When RbLiTa2O6 (space group Pmm2) (-1% uniaxial strain along [100]) is calculated with optB88-vdW, the electron effective mass is 0.49 m_e.
We ran PBE+D3 on Al₃PAsSb (space group P3m1) (remark: doubtful) and found that its electron effective mass is 0.34 m_e.